Relaxed structures from a DFT study of a free-standing (011) film of 5 cation layers cut from antipolar orthorhombic (Pbca) Hf0.5Zr0.5O2; indexed on a 10.0 × 5.2 × 5.1 Å cell, Hf and Zr in alternate planes, bare

They can include metastable forms, forms that only their symmetry keeps from distorting, and reference structures, such as a clean host or a free molecule. Many lattices were held, and may come from another functional. Learned potentials proposed many of the starting structures, and made any amorphous part.

A film (10 Hf, 40 O and 10 Zr atoms), relaxed in r2SCAN+rVV10:
60
Lattice="7.2856 0 0 0 10.0227 0 0 0 22.7" pbc="T T F"
O 1.251 0.329 7.05
O 1.696 6.159 6.996
O 6.174 2.817 7.227
O 5.275 5.315 7.286
Hf 7.075 6.329 7.731
Zr 3.581 6.464 7.71
O 4.848 0.333 7.771
O 5.599 7.737 7.762
Zr 2.863 1.096 7.919
Hf 6.841 1.123 7.934
O 3.32 3.056 8.125
Zr 5.243 3.727 8.704
O 3.06 8.139 8.673
O 1.15 2.034 8.893
O 7.173 4.784 9.149
O 3.465 5.279 9.32
O 0.55 7.18 9.348
Zr 4.912 8.956 9.421
Hf 1.849 3.779 9.597
O 6.988 9.773 9.585
O 5.8 2.044 9.679
O 3.108 0.296 9.765
Hf 1.548 8.779 10.064
O 5.229 7.102 10.336
O 2.976 2.924 10.986
Zr 6.98 6.106 11.013
O 1.758 5.296 11.171
Zr 6.746 1.165 11.304
O 0.443 3.013 11.311
O 5.38 4.8 11.37
O 2.758 7.983 11.413
O 5.071 9.835 11.361
Hf 3.722 6.166 11.459
O 1.445 0.284 11.634
Hf 3.481 1.092 11.747
O 0.216 7.962 11.77
O 5.214 2.116 12.404
Zr 1.638 3.754 12.717
O 0.018 5.286 13.006
O 4.667 7.051 13.079
O 3.521 4.74 13.172
Zr 1.317 8.779 13.201
Hf 5.541 3.938 13.32
O 6.901 0.21 13.449
O 2.639 2.135 13.419
O 3.347 9.774 13.595
O 1.981 7.002 13.867
O 0.071 3.061 14.027
Hf 5.2 8.711 14.081
O 7.083 8.017 14.669
Hf 0.274 6.079 14.82
Zr 3.605 6.091 14.866
Hf 6.815 1.423 15.018
O 4.893 2.68 14.987
O 5.626 5.3 15.003
Zr 3.377 1.288 15.058
O 5.175 0.256 15.514
O 4.238 7.794 15.546
O 1.405 1.077 15.704
O 1.87 5.263 15.681
